DFT results

SrPbLa2Ni2Ru2O12 [#146], temperature: 300, mass of: Pb, mass: 87.6 by Boltzmann equation in the hybrid HSE06, with Pb's mass set to 87.6 (remark: without scattering by spins) → κ_ph,b (300 K, HSE06 BTE, modified mass for one atomic species) 1.17 W/mK, c-axis κ_L at room temperature (HSE06, phonon BTE, one element's mass modified) 1.14 W/mK
CuAu2O4 [#88], temperature: 300, mass of: Au, mass: 63.5 by Boltzmann equation in the hybrid HSE06, with Au's mass set to 63.5 (remark: without scattering by spins) → κ_ph,b (300 K, HSE06 BTE, modified mass for one atomic species) 12.27 W/mK, c-axis κ_L at room temperature (HSE06, phonon BTE, one element's mass modified) 99.15 W/mK
spinel manganese chromite, temperature: 300, grain: 20, mass of: Cr, mass: 27.0 by Boltzmann equation in the hybrid HSE06, with Cr's mass set to 27 (remark: without scattering by spins) → κ_ph,b (300 K, HSE06 BTE, modified mass for one atomic species) 36.03 W/mK, c-axis κ_L at room temperature (HSE06, phonon BTE, one element's mass modified) 36.03 W/mK, direction-averaged κ_L (20 nm grains, 300 K, HSE06 phonon BTE, one element's mass modified) 9.51 W/mK